DFT results

InB$_{3}$N$_{4}$ (P-6m2, No. 187) was studied in LDA, where its DOS within ~0.2 eV of E$_{F}$ equals 0.075 states/eV per atom.